r2SCAN+rVV10 run on Pb-substituted Ruddlesden-Popper Sr4Ti3O10 (4 Pb on Sr sites per 2 f.u.), most stable configuration found, fully relaxed cell, P1 symmetry (remark: not checked against measurements; its symmetry isn't settled) finished: effective coordination number (ECoN) of Sr = 11.7, max. Sr displacement from ideal site = 0.15 Å, average Ti bond length = 1.937 Å, minimum Ti bond distance d_min = 1.799 Å, effective coordination number (ECoN) of Ti = 5.5, max. Ti displacement from ideal site = 0.19 Å
r2SCAN+rVV10 run on TiN(111) terminated by a full NH layer at the next N lattice sites, reaction N-H* + Sn(NMe2)4 → N-Sn(NMe2)3* + HNMe2 (first ligand exchange), lateral cell area of 0.93 nm² (remark: a structure isn't fully relaxed; the saddle covers only part of the step) finished: R(H-N) in the transition-state geometry, new bond = 1.25 Å, R(Sn-N) in the transition-state geometry, new bond = 4.31 Å, transition-state interatomic distance of the N–H bond broken in the reaction = 1.35 Å, transition-state interatomic distance of the Sn–N bond broken in the reaction = 2.25 Å, lower bound on the imaginary frequency of the transition state = 1136 cm^-1
r2SCAN+rVV10 run on amorphous-phase SnO2, one H2O molecule, static structure, most stable location in one simulation box, center-to-nearest-atom distance in undisturbed glass: 2.27 Å, shortest contact: H···O 1.40 Å (remark: a learned potential made the glass; for the intact gas, which may also react with the glass) finished: overall charge on the molecule by Bader partitioning = 0.00 e, bond length (maximum over the molecule's bonds) = 1.060 Å, maximum atomic displacement of the glass = 0.27 Å, E_strain (glass) = 0.81 eV
LAK on r2SCAN geometries run on amorphous In-Ga oxide (In:Ga = 2:1), Ga atom (bonded to 5 O at 1.89 to 1.98 Å), defect-free, quenched sample 8 (remark: such values missed their lab check; a learned potential made the glass) finished: ⁷¹Ga NMR quadrupolar coupling parameter C_Q = -10.7 MHz
DFT-r2SCAN run on 4H-SiC [P63mc], Mg on Si's site next to vanadium (V, which isn't a vacancy) on Si's site, 4H polytype, charge -1, on the Si site with 4 C at 1.88 to 1.89 Å and the Si site with 4 C at 1.89 to 1.90 Å, atom: V with 4 C at 1.82 to 1.96 Å, part of the defect finished: ground-state Bader charge of V = 1.59 e
r2SCAN on r2SCAN+rVV10 geometries run on AlN(10-10) slab with each top Al terminated by a single OH and each top N by a single H, Hf atom (bonded to 4 N, and to O of the surface) of intact adsorbed Hf(NMe2)4, θ = 1.08 nm⁻² (remark: the surface is metastable, as it has a lower form; at best metastable, as a reacted form is lower) finished: Bader charge on Hf in the ground state = 2.38 e, Hf Bader charge (core-hole state, incl. hole charge) = 2.38 e, ΔN_Bader of the adsorbate (core-hole state minus ground state, overestimates charge transfer) = 0.12
G0W0@ωB97X-D3(BJ)//ωB97X-D3(BJ) run on gaseous AsO(OH)2, name: dihydroxooxoarsenic (remark: not checked against measurements) finished: negative of the energy of occupied level 1 relative to vacuum, counted from the highest, degenerate levels grouped = 10.5 eV, negative of the energy of occupied level 2 relative to vacuum, counted from the highest, degenerate levels grouped = 11.3 eV, negative of the energy of occupied level 3 relative to vacuum, counted from the highest, degenerate levels grouped = 11.5 eV, negative of the energy of occupied level 4 relative to vacuum, counted from the highest, degenerate levels grouped = 11.9 eV, negative of the energy of occupied level 5 relative to vacuum, counted from the highest, degenerate levels grouped = 12.2 eV, negative of the energy of occupied level 6 relative to vacuum, counted from the highest, degenerate levels grouped = 12.9 eV
r2SCAN on r2SCAN+rVV10 geometries run on fluorinated wurtzite ZnO(10-10), with 11.9 F per nm², surface F atom (bonded to Si of the adsorbate; 0.1 Å above the adsorbate-free surface's top heavy atom) beside reacted SiH2I2 (split into FH2ISi (with F from the slab, with no bond to the surface) and I (on Zn)), coverage 0.75 per nm² (remark: the surface is metastable, as it has a lower form; other products may be lower) finished: Bader charge on F in the ground state = -0.86 e, F Bader charge (core-hole state, incl. hole charge) = -0.07 e
DFT-r2SCAN run on amorphous In2O3, O atom (bonded to 4 In; 3.16 Å from the defect) at an O vacancy holding one H (charge +1; as H on metal; the missing O was bonded to 4 In; nearest metals In at 1.9 Å, In at 2.2 Å, In at 2.2 Å, In at 2.7 Å and In at 3.4 Å) (remark: such values missed their lab check; a learned potential made the glass) finished: ¹⁷O quadrupole coupling constant (C_Q) = 2.40 MHz, electric field gradient asymmetry parameter = 0.59
LAK on r2SCAN geometries run on amorphous mixed oxide of indium, gallium and zinc in the atomic proportions 4:2:3, O atom (bonded to 3 In; 2.43 Å from the defect) at an O vacancy with one H 2.8 Å away (charge -1; as H on metal; the missing O was bonded to 3 In; the metals nearest to the vacant site are In at 1.9 Å, In at 2.0 Å, In at 2.5 Å, In at 3.1 Å and In at 3.2 Å) (remark: such values missed their lab check; a learned potential made the glass; metals trap two of the electrons, and in HSE06 such forms are almost never as stable as charge +1) finished: ¹⁷O quadrupole coupling constant (C_Q) = 5.48 MHz
DFT-HSE06 run on near-interface O vacancy in GeO2/Ge(001), interface 1, depth 2.7 Å into a-GeO2, 2 germanium neighbors (remark: one site in one model; one charge is only metastable; includes a wider rearrangement of the stack; the carrier is trapped on other atoms nearby; its rebonding leaves an atom further out short of a bond; a charge may be bound only by the small cell; this method missed its lab check) finished: (0/-1) charge transition level above the Ge VBM = 1.10 eV, trap level depth Ec − Et for the 0/-1 transition, relative to Ec of germanium = -0.44 eV, (0/-1) charge transition level above the a-GeO2 VBM = 4.57 eV, trap level (0/-1) below EC of a-GeO2 = 0.61 eV
LAK on r2SCAN geometries run on Ga-Zn-O in the amorphous phase (Ga:Zn at. ratio 1:1), Zn atom (bonded to 3 O; to 4 O without the defect; 1.81 Å from the defect) at an O vacancy (charge 0; the missing O was bonded to 1 Ga and 2 Zn; nearest metals Ga at 1.4 Å, Zn at 1.5 Å, Zn at 1.8 Å, Ga at 3.3 Å and Ga at 3.4 Å) (remark: such values missed their lab check; a learned potential made the glass; the sign means little, as η is near 1) finished: ⁶⁷Zn quadrupolar coupling constant C_Q = -24.7 MHz